r2SCAN+rVV10 gives Ni3CuGeSi3 (Pm, No. 6) a shear modulus of 66 GPa and a Young modulus of 173 GPa.

r2SCAN+U predicts that Mn2SiO6 (P42/mnm, No. 136) has a shear modulus of 155 GPa and a Young modulus of 390 GPa.

r2SCAN+U predicts that MnScAlO4 (R3m, No. 160) has a shear modulus of 58 GPa and a Young modulus of 157 GPa.

r2SCAN+rVV10 gives YTiF7 (Pmmn, No. 59) a shear modulus of 27 GPa and a Young modulus of 70 GPa.

r2SCAN+rVV10 gives Ba2Mn2BeAs2Te2 (P-4m2, No. 115) a shear modulus of 29 GPa and a Young modulus of 73 GPa.

DFT-r2SCAN gives ScPd4Al3 (R-3m, No. 166) a shear modulus of 45 GPa and a Young modulus of 122 GPa.

DFT-PBEsol predicts that Ti5Co2AuC5 (Pmma, No. 51) has a shear modulus of 133 GPa and a Young modulus of 333 GPa.

r2SCAN+rVV10 gives Zn3Fe2Ga4Te12 (I-42m, No. 121) a shear modulus of 20 GPa and a Young modulus of 50 GPa.

DFT-r2SCAN predicts that Mn5Cu3 (P4/mmm, No. 123) has a shear modulus of 56 GPa and a Young modulus of 140 GPa.

DFT-r2SCAN gives pentlandite-type Co9Se8 a shear modulus of 47 GPa and a Young modulus of 108 GPa.

DFT-r2SCAN gives Pa6GaSi (Fm-3m, No. 225) a shear modulus of 50 GPa and a Young modulus of 131 GPa.

DFT-r2SCAN predicts that Mn3FeIr2 (Imma, No. 74) has a shear modulus of 104 GPa and a Young modulus of 260 GPa.

DFT-r2SCAN predicts that Mn2CoRu5 (Pmm2, No. 25) has a shear modulus of 123 GPa and a Young modulus of 311 GPa.

DFT-r2SCAN gives Ti3Ta3N5 (P63mc, No. 186) a shear modulus of 162.4 GPa and a Young modulus of 414 GPa.

DFT-r2SCAN gives CaPb2Cd5O8 (I4/mmm, No. 139) a shear modulus of 49 GPa and a Young modulus of 131 GPa.

DFT-r2SCAN predicts that TlIn3S5 (P21/m) has a shear modulus of 19 GPa and a Young modulus of 48 GPa.

DFT-r2SCAN gives Ta4C3 (R-3m, No. 166) a shear modulus of 186 GPa and a Young modulus of 462 GPa.

DFT-r2SCAN predicts that Ti7Ru6Os3Sb4 (R3m) has a shear modulus of 104 GPa and a Young modulus of 268 GPa.

DFT-r2SCAN predicts that LiTaNb2N4 (Pnn2) has a shear modulus of 197 GPa and a Young modulus of 478 GPa.

DFT-r2SCAN predicts that VGe2 (P6222, No. 180) has a shear modulus of 114 GPa and a Young modulus of 271 GPa.

r2SCAN+rVV10 predicts that FrBiPo2 (R-3m, No. 166) has a shear modulus of 13 GPa and a Young modulus of 34 GPa.

r2SCAN+U predicts that Fe4Sc2O9 (R-3c, No. 167) has a shear modulus of 77 GPa and a Young modulus of 204 GPa.

DFT-r2SCAN gives YReFe2B2 (R-3m, No. 166) a shear modulus of 106 GPa and a Young modulus of 262 GPa.

DFT-r2SCAN predicts that GdCoGe (P4/nmm, No. 129) has a shear modulus of 49 GPa and a Young modulus of 123 GPa.

r2SCAN+U predicts that KCr2OsO6 (P6322, No. 182) has a shear modulus of 27 GPa and a Young modulus of 70 GPa.

DFT-r2SCAN gives VH2 (I4/mmm, No. 139) a shear modulus of 65 GPa and a Young modulus of 166 GPa.

DFT-r2SCAN gives Zn2Ti3O8 (P21, No. 4) a shear modulus of 15 GPa and a Young modulus of 40 GPa.

DFT-r2SCAN predicts that β-VO(PO4) (Pnma) has a shear modulus of 38 GPa and a Young modulus of 91 GPa.

DFT-r2SCAN predicts that LiCu3Ga4S8 (P-4) has a shear modulus of 35 GPa and a Young modulus of 92 GPa.

r2SCAN+rVV10 predicts that Ca2C (P42/mnm, No. 136) has a shear modulus of 27 GPa and a Young modulus of 68 GPa.

DFT-r2SCAN gives K12Ga5Ge7H41 (Pm) a shear modulus of 8 GPa and a Young modulus of 19 GPa.

DFT-r2SCAN predicts that BaB4O7 (Pmn21, No. 31) has a shear modulus of 128.8 GPa and a Young modulus of 308 GPa.